| compound | space group | functional | remark | magnetic moment [Bohr magnetons per atom] |
|---|---|---|---|---|
| hexagonal Ru3Os | P6_3/mmc | DFT (r2SCAN) | - | 0.00 |
| monoclinic AgHgO2 | P2_1/c | r²SCAN+rVV10 | - | 0.00 |
| cubic Bi3In5Se12 | Ia-3d | HSE06+D3 | - | 0.00 |
| orthorhombic Sc11Cu4Al9 | Cmmm | DFT (r2SCAN) | - | 0.00 |
| tetragonal Ag2InBS4 | I-4 | r²SCAN+rVV10 | - | 0.00 |
| Sr2LaFe2O7 | Cmme | DFT (r2SCAN) | - | 0.00 |
| hexagonal HfCrB4 | P6/mmm | DFT (r2SCAN) | - | 0.35 |
| tetragonal PrY3Zn2 | P4/mmm | DFT (r2SCAN) | 4f moments left out | 0.00 |
| rhombohedral VFe6Ge | R3m | DFT (r2SCAN) | - | 1.72 |
| FePO4·H2O | C2/c | r²SCAN+U | - | 0.00 |
| K2Fe4O7 | P-31m | r²SCAN+U | - | 0.00 |
| Sc8CoCu2 | C2/m | DFT (r2SCAN) | - | 0.07 |
| HP-bismuth oxide | - | DFT (r2SCAN) | - | 0.00 |
| Ti8O2N3 | R-3m | DFT (r2SCAN) | - | 0.00 |
| cubic RhAg7 | Fm-3m | DFT (r2SCAN) | - | 0.00 |
| hexagonal Y5MgIn3 | P6_3/mcm | DFT (r2SCAN) | the magnetic order is undecided | 0.12 |